First-principles data

When Fe2RhSi in F-43m, cubic is calculated with r2SCAN meta-GGA, the DOS at EF is 0.37 per eV per atom.
When CuScSnSe3 in Pnma, orthorhombic is calculated with r2SCAN meta-GGA, the Bader volume averaged over Cu sites is 14.4 Å3, the Bader volume averaged over Sc sites is 10.9 Å3, the Bader volume averaged over Sn sites is 27.0 Å3 and the Bader volume averaged over Se sites is 30.1 Å3.
When BaZrS3 in Pm-3m, cubic is calculated with r2SCAN+rVV10, the shortest Zr–S bond length is 2.51 Å and the shortest Ba–S bond length is 3.54 Å.
When NbAuAl in P-6m2 is calculated with r2SCAN meta-GGA, the atomic volume is 16.9 Å3/atom.
We ran r2SCAN meta-GGA on Y2MnAg in P4/mmm, tetragonal and found that its Y 4d electron count per atom (filled states) is 2.3, its mean energy of the filled yttrium 4d states measured from the Fermi level is -1.64 eV, its Mn 3d electron count per atom (filled states) is 5.4, its mean energy of the filled manganese 3d states measured from the Fermi level is -3.43 eV, its Ag 4d electron count per atom (filled states) is 9.7 and its mean energy of the filled silver 4d states measured from the Fermi level is -5.20 eV.
We ran HSE06 hybrid DFT on KCaNpCl6 in P-31c, trigonal and found that its calculated min. direct gap is 3.86 eV.
We ran r2SCAN+rVV10 on C11H12N2OS in P-1, triclinic and found that its elastic modulus c24 is -0.2 GPa, its elastic modulus c25 is -2.3 GPa, its elastic modulus c26 is 0.3 GPa, its elastic modulus c34 is -1.5 GPa, its elastic modulus c35 is 8.4 GPa and its elastic modulus c36 is 0.8 GPa.
When C20H20CdN2O8 in P-1, triclinic is calculated with r2SCAN+rVV10, the C 2p electron count per atom (filled states) is 2.6, the occupied C 2p band centre relative to the VBM is -5.56 eV, the O 2p electron count per atom (filled states) is 4.7 and the occupied O 2p band centre relative to the VBM is -4.11 eV.